First-principles data

bare monoclinic HfO2 (-111) slab, band of the torsion of CH3 bonded to N (the 3rd highest in wavenumber of 3 such; one mode per cell) at the reacting site after the step SiMe2(NMe2)2 → SiMe2(NMe2)* + NMe2*, 1.3 nm² cell; rev-vdW-DF2 (remark: such values missed their lab check in r2SCAN+rVV10; the product may have lower forms; less sure, as it couples to atoms that were held); harmonic wavenumber: 292 cm-1
HF-mediated cleavage, with H3PO4, of the Si–N bond in the SiO_xN_y cluster Si(OSiH3)2(NH2)–NHSiH3 in aqueous solution, 3 further explicit waters, etchant at 1 mol/L, its parts already together, associative path; PBE0-D3(BJ)/SMD//B3LYP-D4 (remark: this method missed its lab check; the change with temperature is unreliable; probably overstates the barrier, as another protonated group would leave first; ωB97M-V's Si-N barriers are far below those from measured etch rates); log10 of the Eyring rate per bond in s⁻¹ (80 °C, 1 mol/L of preassociated etchant): 2.5; log10 of the Eyring rate per bond in s⁻¹ (160 °C, 1 mol/L of preassociated etchant): 4.6
reaction Mo(CH2CHCH2)Cp(CO)2* → Mo(cyclo[CCHCHCHCH])(CH2CHCH2)(CO)2* + H* on Mo(321) precovered with 10.8 H per nm², 1.67 nm² cell; r²SCAN+rVV10//rev-vdW-DF2 (remark: the same calculation in rev-vdW-DF2 missed its lab check on clean surfaces' barriers; the barrier may be too high, as the path starts above the reactants' lowest state; the barrier may be too low, as DFT didn't follow the whole path; the clean surface was searched harder than the layer); energy of the transition state less that on the clean surface, both relative to the gas: 2.87 eV
β-gallium sesquioxide in C2/m, nearest-neighbor Zr_Ga–Be_Ga pair, in its lowest form at each charge; HSE06 (remark: the supercell may bias an open shell's anisotropy; not checked against measurements); slope of the formation energy with tensile biaxial strain in the (001) plane (charge +1, Fermi level at the valence band top): -3 meV/%; slope of the formation energy with tensile strain under uniaxial stress along [100] (charge +1, Fermi level at the valence band top): 1 meV/%
clean GaN(10-10), ordered monolayer of the thiol C12H23F3S (R-SH → RS* + H*, R = 12,12,12-trifluorododecyl, H* on a surface anion), 2.43 molecules per nm², 2 per cell; optB88-vdW on rev-vdW-DF2 geometries (remark: not checked against measurements); reaction energy per molecule (from the uncoated surface and the gas, negative if favourable): -4.09 eV
gaseous TaCl3(OtBu), name: (tert-butoxo)trichlorotantalum; G0W0@ωB97X-D3(BJ)//ωB97X-D3(BJ) (remark: not checked against measurements); binding energy of occupied level 13 (counted from the highest, with levels of like energy grouped): 13.7 eV; binding energy of occupied level 14 (counted from the highest, with levels of like energy grouped): 14.2 eV; binding energy of occupied level 15 (counted from the highest, with levels of like energy grouped): 14.8 eV; binding energy of occupied level 16 (counted from the highest, with levels of like energy grouped): 16.2 eV; binding energy of occupied level 17 (counted from the highest, with levels of like energy grouped): 16.8 eV; binding energy of occupied level 18 (counted from the highest, with levels of like energy grouped): 19.3 eV
amorphous indium gallium zinc oxide with an atomic ratio of In:Ga:Zn = 1:3:6, O atom (bonded to 2 Ga and 1 Zn; 3.81 Å from the defect) at interstitial H (charge +1; as a hydroxyl; nearest metals Ga at 2.4 Å, Zn at 2.6 Å, Zn at 2.6 Å, Ga at 2.8 Å and Zn at 3.1 Å); HSE06 on r²SCAN geometries (remark: such values missed their lab check; a learned potential made the glass); quadrupole coupling C_Q of ¹⁷O: 4.38 MHz
the reaction SiHBr3* → SiBr3* + H* on Si/Ti-terminated C54-TiSi2(131) (axes a < b < c); optB88-vdW//rev-vdW-DF2 (remark: not checked against measurements); reaction energy (each species adsorbed separately): -1.37 eV
atomic H adlayer on the Co/Si-terminated CoSi2(110) surface, 9.9 H atoms/nm²; RPBE on rescaled rev-vdW-DF2 geometries (remark: the same calculation in rev-vdW-DF2 missed its lab check on pure metals; metastable, as a structure with another adatom moved lies lower); mean adsorption energy per H atom (H taken from gaseous ½ H2, negative if exothermic): -0.17 eV
amorphous In-Ga-O with In:Ga = 3:1, Ga atom (with a share of the trapped electrons; neighbours O at 1.84, 1.90 and 1.99 Å; nearest metal In at 2.82 Å; 1.6 Å from the defect) at an O vacancy with one H 2.3 Å away (charge -1; as H on metal; the missing O was bonded to 4 In; the metals nearest to the vacant site are Ga at 1.6 Å, In at 2.2 Å, In at 2.3 Å, In at 2.6 Å and In at 3.7 Å); HSE06 ΔSCF on r²SCAN geometries (remark: not checked against measurements; a learned potential made the glass; it may ionize in a larger cell; metals trap two of the electrons, and in HSE06 such forms are almost never as stable as charge +1; without the cell's charged background, about 0.2 eV higher per unit of positive charge); core-level Ga 2p binding-energy shift (relative to its element's mean in the defect-free film): -0.56 eV
Si at the Σ7 (321)[-111] symmetric tilt grain boundary in bcc W, 1.06 solute atoms per nm²; PBEsol (remark: the same calculation in r2SCAN missed its lab check); segregation energy from its most stable site in bulk W (negative if bound) (most stable site): -1.21 eV
cubic boron nitride, nearest-neighbor V_B–C_B pair, charge 0, spin 1, about Cs symmetry, nucleus: B with 4 N at 1.52 to 1.59 Å, 1.52 Å from the atom with the most spin, mean of 2 alike; r²SCAN on HSE06 geometries; quadrupole coupling eQVzz/h of ¹¹B: -0.49 MHz; net spin on the atom (in its Voronoi cell): -0.004 electrons
initially bare Ir(100), after adsorbing 3.4 N per nm², reaction N(g) → N(surface), 1.18 nm² cell; r²SCAN+rVV10 (remark: this method missed its lab check; a rebuilt layer, which a real surface needn't reach); mean reaction energy (from zero up to this coverage): -5.18 eV
AlN(0001) with OH (θ = 3/4) and H2O (θ = 1/4) coadsorbed on separate top-layer Al atoms, C atom (in C2H8N, which has no bond to the surface; bonded to 3 H and N; one of 2 alike) of reacted HNMe2 (turned into C2H8N (with H from the slab, with no bond to the surface)), coverage 1.00 per nm²; PBEsol ΔSCF on r²SCAN+rVV10 geometries (remark: not checked against measurements; the slab has an unscreened polarization field; the surface is metastable, as it has a lower form; other products may be lower); core-level C 1s binding-energy shift (relative to C bonded to 3 H and N in gaseous HNMe2): 0.19 eV
bare surface of amorphous InGaZnO4, band of the Al-C stretch of CH3 bonded to Al (one mode per cell) at the reacting site before the step AlMe2* → AlMe* + Me* (earlier: AlMe3 monomer dissociates at its bond to Me), 1.2 nm² cell; PBEsol (remark: not checked against measurements; one small patch, and a learned potential made the glass; rough, from few k-points); infrared intensity (per cell, summed over both in-plane directions): 22 km/mol
otherwise H-covered Si(001)-2×1, band of the symmetric Ge-H stretch of GeH2 bonded to Ge and Si (one mode per cell) at the reacting site after the step Ge2H6(g) → Ge2H5* + H* (at the two atoms of one dimer (bare Si and bare Si)), 2.4 nm² cell; PBEsol (remark: not checked against measurements; the product may have lower forms); infrared intensity (per cell, field normal to the surface): 3.1 km/mol
cubic gallium monophosphide, nearest-neighbor Te_P–N_P pair, charge +1, Cs symmetry; RPBE at r²SCAN's lattice; mean distance from N to 4 Ga neighbours (for the defect's N, 64-site cell, one k-point): 2.062 Å
α-cristobalite SiO2(101) slab bearing 4.9 single silanols (≡Si-OH) per square nanometer of surface, band of the bend of OH bonded to Hf and Si (mixed with the Si-O stretch of OH bonded to Si; bend of OH bonded to Si; 2 modes per cell) at the reacting site before the step Hf-O-H* + Hf(NMe2)4 → Hf-O-Hf(NMe2)3* + HNMe2 (earlier: HfCl4 binds at O-H and loses Cl as HCl, then H2O replaces the grafted group's Cl with OH, releasing HCl (three times)), 1.6 nm² cell; r²SCAN+rVV10 (remark: such values missed their lab check in r2SCAN+rVV10); harmonic wavenumber (intensity-weighted mean): 1005 cm-1
gaseous ZrCl4(OMe2), name: tetrachloro(dimethyl ether)zirconium; G0W0@ωB97X-D3(BJ)//ωB97X-D3(BJ) (remark: not checked against measurements); binding energy of occupied level 19 (counted from the highest, with levels of like energy grouped): 24.7 eV; binding energy of occupied level 20 (counted from the highest, with levels of like energy grouped): 33.5 eV; binding energy of occupied level 21 (counted from the highest, with levels of like energy grouped): 38.6 eV
interface-adjacent O vacancy for o-HfO2(100) on a-SiO2, 0.4 Å into the orthorhombic HfO2 from interface 2, at a site bonded to 2 Hf; HSE06 (remark: one site in one model; this method missed its lab check); isotropic Hf-177 hyperfine coupling of the atom with the most spin (charge state -1): -25.6 MHz
amorphous Ga-Zn-O with Ga:Zn = 1:1, O atom (bonded to 2 Ga and 1 Zn; 3.25 Å from the defect) at interstitial H (charge -1; as a hydroxyl; nearest metals Zn at 2.2 Å, Zn at 2.3 Å, Zn at 2.4 Å, Zn at 2.5 Å and Zn at 2.8 Å); LAK on r²SCAN geometries (remark: such values missed their lab check; a learned potential made the glass; metals trap two of the electrons; includes a lasting rearrangement of the glass); quadrupole coupling C_Q of ¹⁷O: 5.50 MHz
O interstitial near the amorphous Al2O3/amorphous InGaZn4O7 interface, 0.7 Å into the amorphous Al2O3 from interface 1, bonded to 1 Al + 3 Zn at charge +1, bonded to 1 Al + 1 Ga + 1 Zn at charge -2; TASK (remark: one site in one model; the defect moves or rebonds away from this site; not converged with the cell's size; the same calculation in HSE06 missed its lab check); effective correlation energy U (charge -1): 0.61 eV
amorphous Ga-Zn-O with Ga:Zn = 1:2, Zn atom (with a share of the trapped electrons; neighbours O at 1.94, 1.98 and 2.00 Å; nearest metal Zn at 2.50 Å; 1.76 Å from the defect) at an O vacancy with one H 3.9 Å away (charge -1; as H on metal; the missing O was bonded to 4 Zn; the metals nearest to the vacant site are Zn at 1.6 Å, Zn at 1.8 Å, Zn at 1.9 Å, Zn at 2.1 Å and Zn at 2.9 Å); r²SCAN (remark: a learned potential made the glass; it may ionize in a larger cell; metals trap two of the electrons, and in HSE06 such forms are almost never as stable as charge +1); gain of s electrons in the atom's sphere (relative to the same atom without the defect): 0.07
an As vacancy with added 2 F near the interface of Al2O3 on cation-terminated In0.5Ga0.5As(001), 2.0 Å into the In0.5Ga0.5As from interface 1, the upper cation-terminated (001) face of In0.5Ga0.5As against Al2O3; r²SCAN (remark: one site in one model; includes a wider rearrangement of the stack; not checked against measurements); binding energy (positive if bound) relative to 2 separate atoms of interstitial F 6.6 Å into the In0.5Ga0.5As (Fermi level at the VBM of In0.5Ga0.5As): 3.53 eV; binding energy (positive if bound) relative to 2 separate atoms of interstitial F 6.6 Å into the In0.5Ga0.5As (Fermi level at mid-gap of In0.5Ga0.5As): 3.34 eV; binding energy (positive if bound) relative to 2 separate atoms of interstitial F 6.6 Å into the In0.5Ga0.5As (Fermi level at the CBM of In0.5Ga0.5As): 3.15 eV
bare wurtzite ZnO(10-10) after O → 2 Cl substitution at 0.7 nm⁻², recoil ejection of ZnCl from the surface, kick along the outward normal to the group ZnCl as a whole with ligands that it shared with its neighbours, which has 2 Zn-O, 1 Zn-Cl and 1 Cl-Zn bonds to the surface and whose Zn lies 1.71 Å below the highest atom, 1.34 nm² cell at 0 K; r²SCAN molecular dynamics (remark: not checked against measurements; may be off, as the trajectory didn't conserve energy well); outward kinetic energy left to the ZnCl2 once it has escaped (estimated after a recoil of 7.225 eV): 0.17 eV
amorphous In-Zn-O with In:Zn = 2:1, O atom (of a hydroxyl; neighbours Zn at 1.99 Å (which has 4 O), In at 2.15 Å (5 O), Zn at 2.32 Å (5 O); H at 0.987 Å; 0.99 Å from the defect) at interstitial H (charge +1; as a hydroxyl; nearest metals Zn at 2.3 Å, Zn at 2.4 Å, In at 2.7 Å, Zn at 2.9 Å and In at 2.9 Å); r²SCAN with a full core hole (remark: such values missed their lab check; a learned potential made the glass); shift of the onset of the O K-edge absorption (relative to the same atom without the defect): 2.09 eV; shift of the centroid of the O K-edge absorption (relative to the same atom without the defect): 0.92 eV
Mo_1 on Al(111); PBEsol (remark: the same calculation in r2SCAN+rVV10 missed its lab check on barriers; the search for paths was incomplete; a lower route may have been missed; functionals disagree on its spin); barrier for exchange with a surface atom: 0.150 eV
monoclinic zirconium(IV) oxide, nearest-neighbor Ti_Zr–Si_Zr pair, charge +1, spin 1/2, about C1 symmetry, nucleus: Zr with 7 O at 2.04 to 2.28 Å, 2.18 Å from the atom with the most spin; r²SCAN on HSE06 geometries (remark: a lower, rearranged state exists); quadrupole coupling eQVzz/h of ⁹¹Zr: -30.7 MHz; net spin on the atom (in its Voronoi cell): -0.003 electrons
rutile germanium(IV) oxide, Cr_Ge defect, charge 0, spin 1, about D2h symmetry, nucleus: Ge with 6 O at 1.88 to 1.92 Å, 3.43 Å from the atom with the most spin, mean of 4 alike; PBEsol on HSE06 geometries; quadrupole coupling eQVzz/h of ⁷³Ge: 15.0 MHz; net spin on the atom (in its Voronoi cell): 0.003 electrons
the reaction CH3OH* → CH3O* + H* on Rh(211) precovered with 2.8 CH2CHCH2 per nm², 1.07 nm² cell; r²SCAN+rVV10//rev-vdW-DF2 (remark: not checked against measurements; the slab's lower magnetic state isn't used); reaction energy (each species adsorbed separately): -0.33 eV
shorted capacitor of polar (Pca21) Hf0.5Zr0.5O2 (001) on Ti-ended TiN(111) and under Ta(110), 8 cation planes thick, ordered alloy, rock-salt TiN and bcc Ta strained to fit the film, abrupt single-domain model, polarization counted from cubic fluorite, polarized toward the top interface; PBEsol on r²SCAN+rVV10 geometries (remark: not checked against measurements); out-of-plane electric field in the film (negative if it opposes the polarization): 3.7 MV/cm
In2O3 in the amorphous phase, In atom (bonded to 5 O; to 6 O without the defect; 2.83 Å from the defect) at interstitial H (charge -1; as H on metal; nearest metals In at 2.0 Å, In at 2.1 Å, In at 2.4 Å, In at 2.8 Å and In at 3.3 Å); LAK on r²SCAN geometries (remark: such values missed their lab check, which had only other elements; a learned potential made the glass; usually not the lowest form at this charge); quadrupole coupling C_Q of ¹¹⁵In: 224 MHz